DFT results

At the GGA-PBEsol level, BiInLaO6Sc in Pm shows a hole conductivity effective mass (directional harmonic mean) of 2.087 m_e.
According to DFT-LDA, PbCd5Se5Te in Cm has a hole conductivity effective mass (directional harmonic mean) of 1.065 m_e.